transition-state theory with Eckart tunneling on CCSD(T)//ωB97X-D3(BJ) run on gas-phase addition of SiH4 to MoOCl3 to form Mo(SiH3)(OH)Cl3 (remark: not checked against measurements; may be far slower at low pressure; its basis overbinds saddles with such heavy atoms, so the barrier is probably too low) finished: base-10 logarithm of the limiting high-pressure rate constant k_∞ in cm³ molecule⁻¹ s⁻¹ at 100 °C = -35.2, base-10 logarithm of the limiting high-pressure rate constant k_∞ in cm³ molecule⁻¹ s⁻¹ at 200 °C = -30.8, base-10 logarithm of the limiting high-pressure rate constant k_∞ in cm³ molecule⁻¹ s⁻¹ at 300 °C = -27.9, base-10 logarithm of the limiting high-pressure rate constant k_∞ in cm³ molecule⁻¹ s⁻¹ at 400 °C = -25.7
transition-state theory on ωB97M-V//r²SCAN+rVV10 with a CCSD(T) cluster correction run on SiO2(0001) (α-quartz) with a surface hydroxyl density of 9.7 nm⁻² in the form of geminal silanols, etch step (*O)SiF3 + H2O(g) → *OH + SiF3(OH)(g) (H2O breaking the last Si-O back bond; once the site has reacted with 1 HF), 1.44 nm² cell (remark: r2SCAN+rVV10 missed its lab check on barriers) finished: common logarithm of the reaction frequency per free site in s⁻¹ at 25 °C, gas supplied at 1 Torr = -16.6, common logarithm of the reaction frequency per free site in s⁻¹ at 250 °C, gas supplied at 1 Torr = -9.1, common logarithm of the reaction frequency per free site in s⁻¹ at 600 °C, gas supplied at 1 Torr = -5.0, log10 k (k in s⁻¹) at 25 °C, starting from the adsorbed state = -8.2, log10 k (k in s⁻¹) at 250 °C, starting from the adsorbed state = 0.9
r²SCAN+rVV10//rev-vdW-DF2 run on adsorbed TaF3 on ε-TaN(10-11) (N termination) (remark: the same calculation in rev-vdW-DF2 missed its lab check on binding energies) finished: harmonic-oscillator adsorption free energy at 10 Pa, 200 °C = -4.00 eV, harmonic-oscillator adsorption free energy at 10 Pa, 300 °C = -3.72 eV, harmonic-oscillator adsorption free energy at 10 Pa, 400 °C = -3.44 eV
PBEsol (partly with r²SCAN force constants) + T-matrix and Boltzmann transport run on diamond (carbon), Si interstitial defect (Si(i)), charge -1, 1 unpaired electron, no free-carrier scattering, 1e20 defects/cm³ (remark: the same calculation in r2SCAN missed its lab check on dopants that give free carriers; leaves out scattering by the defect's spin or reorientation; from a small supercell, whose images affect the defect strongly) finished: average inverse relaxation time for phonon-defect scattering at 4 THz = 2.4 ns⁻¹, average inverse relaxation time for phonon-defect scattering at 6 THz = 180 ns⁻¹, average inverse relaxation time for phonon-defect scattering at 8 THz = 36 ns⁻¹, average inverse relaxation time for phonon-defect scattering at 12 THz = 250 ns⁻¹, average inverse relaxation time for phonon-defect scattering at 16 THz = 210 ns⁻¹, average inverse relaxation time for phonon-defect scattering at 24 THz = 140 ns⁻¹
DD-PBE0 on HSE06 geometries run on ZnO (zinc oxide), H–vacancy defect pair (H(i)–V(Zn)), charge +1, spin 1, about Cs symmetry, nucleus: O with 3 Zn at 1.93 Å and 1 H at 2.20 Å, 3.34 Å from the atom with the most spin finished: isotropic part of the ¹⁷O hyperfine tensor = -6.11 MHz, anisotropic ¹⁷O hyperfine coupling constant b (A∥ = a + 2b) = -4.49 MHz, ¹⁷O NQCC = 1.26 MHz, atomic spin population (Voronoi partitioning) = 0.066 electrons
DD-PBE0 run on Cl_i in a-In-Ga-Zn-O (In:Ga:Zn = 1:1:2), at a site where it rests at charge -1 as a chloride ion, with Cl bonded to Zn at 2.29 Å, Zn at 2.46 Å, Fermi level at the conduction band minimum, against ½Cl2 (remark: a learned potential made the glass; not checked against measurements; one site in one model) finished: charged-state formation energy (q = -1) = -1.27 eV
r²SCAN-D4//ωB97X-D3(BJ) run on gas-phase electron-impact dissociative ionization e + Y(SiH3)Cl2 → Y(SiH3)Cl⁺ + Cl + 2e (remark: not checked against measurements) finished: 0 K thermochemical limit for the reaction = 11.68 eV
r²SCAN-D4//ωB97X-D3(BJ) run on gas-phase dissociative electron attachment e⁻ + NtBu → (CH3)2CN + CH3⁻, parent molecule: tert-butylnitrene (remark: not checked against measurements) finished: 0 K thermochemical limit for the reaction = 0.74 eV
PBEsol ΔSCF on r²SCAN+rVV10 geometries run on Si0.5Ge0.5(100)-p(2×2) (clean, asymmetric-dimer model), N atom (bonded to 2 C, and to Si of the surface) of intact adsorbed pyridine, coverage 0.82 per nm² (remark: one random arrangement of the alloy; less sure, as electrons probably drifted into a level that the hole pulls down) finished: N 1s core-level binding energy (CLBE, from the surface's pre-adsorption vacuum level, aligned to one measured peak) = 405.25 eV
ωB97M-V//ωB97X-D3(BJ) run on gas-phase dissociation GaMe2(NEt2) → GaMe2 + NEt2 (remark: not checked against measurements) finished: BDE(0 K) = 3.36 eV
ωB97M-V//ωB97X-D3(BJ) run on gas-phase dissociative electron attachment e⁻ + FeCpH(CO)2 → FeCp(CO)2 + H⁻ (remark: not checked against measurements) finished: 0 K thermochemical limit for the reaction = 1.84 eV
r²SCAN+rVV10 run on hexagonal boron nitride, Gd dopant on a B site (GdB) finished: QTAIM charge of the Gd atom with the defect in the 0 charge state = 1.91 e, QTAIM charge of the Gd atom with the defect in the -1 charge state = 1.79 e
RPBE-D3//r²SCAN+rVV10 run on PH3 adsorbed on amorphous Al2O3 with 7.2 OH per nm², coverage 0.90 per nm², intact (remark: not checked against measurements; one small patch, and a learned potential made the glass; the surface is metastable, as it has a lower form) finished: adsorbate binding energy E_b (more negative = stronger binding) = -0.47 eV
r²SCAN+rVV10 with PBEsol's Born charges and ε∞ run on PrAlO3 with the perovskite structure, stress-free, space group R-3c, pseudocubic axes a ≤ b ≤ c, single domain at 0 K and fixed strain finished: static κ along the a axis = 23.2, static ε_r along b = 23.2, c-axis static dielectric constant = 23.2
PBEsol on rescaled r²SCAN geometries run on NiAl (nickel monoaluminide) (space group #221), free-standing (110) slab, 1.82 nm thick,, 9 atomic layers, with 8.6 H atoms/nm² adsorbed in an ordered layer on the top face (remark: not checked against measurements) finished: E_ads per H atom (vs. ½ H2, negative = exothermic, ZPE excluded) = -0.50 eV
rev-vdW-DF2 run on CH3C(CH3)N(ads) → CH3C(CH2)N(ads) + H(ads) on the Co(0001) surface (remark: not checked against measurements) finished: reaction energy with each species adsorbed separately = -0.07 eV
LDA run on planar-constrained hexagonal h-GaN doped with Si on 6.25% of cation sites and charge-balanced by 2.08% cation vacancies, stress-free, one quasi-random Ga44Si3N48 cell (remark: not checked against measurements) finished: energy above the wurtzite phase = 452.5 meV per formula unit
LAK on r²SCAN geometries run on Si3Ge:B (P-4m2, [B] = 7.5×10²⁰ cm⁻³, 6.25% of Ge sites), ordered alloy, periodic array of neutral dopants, at the undoped r2SCAN lattice, no spin-orbit coupling (remark: not checked against measurements) finished: no. of itinerant holes per dopant atom = 1
rev-vdW-DF2 on r²SCAN+rVV10 geometries run on single Sc adatom on a free-standing h-BN monolayer containing a single B vacancy (remark: not checked against measurements; leaving the opening costs more) finished: through-sheet diffusion barrier from where the atom lands = 2.17 eV
r²SCAN run on Ta (space group Im-3m), Si on Ta's site (remark: the same calculation in PBEsol missed its lab check) finished: elastic dipole P, with P_ij = P δ_ij (positive for expansion of the host) = -6.2 eV
transition-state theory on r²SCAN+rVV10 run on HfO2(-111) (monoclinic, fluorinated surface, 18.3 F/nm²), etch step *HfF4 + HCl(g) → *HfF4-Cl + H (on 1 O) (HCl splitting its H-Cl bond), at a site where one Hf atom starts bonded to O at 1.96, O at 1.98, O at 2.22, F at 2.01, F at 2.05, F at 2.14, F at 2.34 Å, 1.31 nm² cell (remark: not checked against measurements; the surface is metastable, as it has a lower form) finished: common logarithm of the reaction frequency per free site in s⁻¹ at 25 °C, gas supplied at 1 Torr = -9.7, common logarithm of the reaction frequency per free site in s⁻¹ at 250 °C, gas supplied at 1 Torr = -4.6, common logarithm of the reaction frequency per free site in s⁻¹ at 600 °C, gas supplied at 1 Torr = -1.8, log10 k (k in s⁻¹) at 25 °C, starting from the adsorbed state = -5.7, log10 k (k in s⁻¹) at 250 °C, starting from the adsorbed state = 1.9, log10 k (k in s⁻¹) at 600 °C, starting from the adsorbed state = 5.9
RPBE + defect scattering theory run on CoSi2 (cobalt disilicide) (space group #225), Ge interstitial defect (Ge(i)) (remark: not checked against measurements) finished: specific residual resistivity (dilute limit) = 6.10 μΩ cm per at.%
GGA-PBEsol run on polar orthorhombic (Pca21) ZrO2 with Y on 6.25% of the cation sites and compensating vacancies on 1.56% of the O sites, (001) film at -1% biaxial strain, one quasi-random Zr30Y2O63 cell, uniform polarization reversal with the polar and spacer layers swapping roles (remark: not checked against measurements) finished: polarisation switching barrier = 34.1 meV per formula unit, energy of the switched state relative to the initial state, with the dopant sites unchanged = 19.5 meV per formula unit, switched charge density along c divided by two (P_s) = 50.9 μC/cm2
HSE06 on r²SCAN geometries (VASP) run on Ge (germanium) (space group #194), substitutional Ga on the Ge site at the I3 (T2) (0001) stacking fault, charge -1, relative to its site in the bulk (remark: not checked against measurements) finished: segregation energy in a hexagonally stacked layer 1.2 Å from the fault centre = -0.005 eV, segregation energy in a cubic-stacked layer 2.1 Å from the fault centre = 0.001 eV, segregation energy in a hexagonally stacked layer 5.3 Å from the fault centre = -0.007 eV